asymmetrical tilt boundary (0 1 1̄)/(5̄ 8 3̄) in face-centered cubic rhodium, tilt axis [111], misorientation 38.2° | r2SCAN meta-GGA | excess volume per area: 0.31 Å | shortest Rh-Rh distance: 2.48 Å
68° (2̄ 1 1 3)/(2̄ 1 1 8̄) asymmetric GB in hcp Ru | r2SCAN meta-GGA | excess volume per area: 0.30 Å | shortest Ru-Ru distance: 2.30 Å
asymmetric 33.6° grain boundary (-2 -13 5)/(-3 -3 2) (Σ33) in bcc W | r2SCAN meta-GGA | excess volume per area: 0.30 Å | shortest W-W distance: 2.54 Å
asymmetric 51.7° grain boundary (6 -8 5)/(2 0 -1) (Σ25) in fcc Ir | r2SCAN meta-GGA | excess volume per area: 0.37 Å | shortest Ir-Ir distance: 2.46 Å
(9̄ 3 4)/(5̄ 1̄ 20) asymmetric GB (θ = 60°) of WSi₂ (C11b) | r2SCAN meta-GGA | excess volume per area: 0.31 Å | shortest Si-Si distance: 2.25 Å | shortest Si-W distance: 2.44 Å | shortest W-W distance: 2.59 Å
CsCl-type NiAl (6̄ 6 5)/(1 1̄ 3̄) asymmetric tilt GB (θ = 34.3° about [110]) | r2SCAN meta-GGA (remark: a lower structure may exist) | excess volume per area: 0.38 Å | shortest Al-Al distance: 2.65 Å | shortest Al-Ni distance: 2.27 Å | shortest Ni-Ni distance: 2.40 Å
asymmetric 48.2° grain boundary (5 -7 1)/(-1 -1 1) (Σ15) in L12 Al3Li | r2SCAN meta-GGA | excess volume per area: 0.36 Å | shortest Li-Li distance: 2.88 Å | shortest Li-Al distance: 2.61 Å | shortest Al-Al distance: 2.60 Å
asymmetric 103° (1 3 3̄)/(2 0 3̄) GB in C54-phase TiSi₂, with a the shortest axis and c the longest | r2SCAN meta-GGA | excess volume per area: 0.11 Å | shortest Si-Si distance: 2.26 Å | shortest Si-Ti distance: 2.45 Å | shortest Ti-Ti distance: 2.78 Å
the Rh-rich antiphase boundary on (1 0 0) with displacement vector 1/2[1 -1 1] in CsCl-type RhAl | r2SCAN meta-GGA | excess volume per area (against the perfect crystal with as many atoms): 0.26 Å | shortest Al-Al distance: 2.98 Å | shortest Al-Rh distance: 2.50 Å | shortest Rh-Rh distance: 2.84 Å
asymmetric 43.2° grain boundary (5 -8 4)/(-10 -2 1) (Σ35) in fluorite PtAl2 | r2SCAN meta-GGA (remark: may depend on the cell's size) | excess volume per area: -0.12 Å | shortest Al-Al distance: 2.55 Å | shortest Al-Pt distance: 2.42 Å | shortest Pt-Pt distance: 2.81 Å
asymmetric 54.0° grain boundary (-2 -11 8)/(-4 -1 2) (Σ63) in L12 Al3Sc | r2SCAN meta-GGA | excess volume per area: 0.49 Å | shortest Al-Al distance: 2.51 Å | shortest Al-Sc distance: 2.71 Å | shortest Sc-Sc distance: 3.17 Å
asymmetric 50.1° grain boundary (2 -3 0)/(-2 8 -7) (Σ39) in CsCl-type RuAl | r2SCAN meta-GGA | excess volume per area: 0.36 Å | shortest Al-Al distance: 2.52 Å | shortest Al-Ru distance: 2.34 Å | shortest Ru-Ru distance: 2.42 Å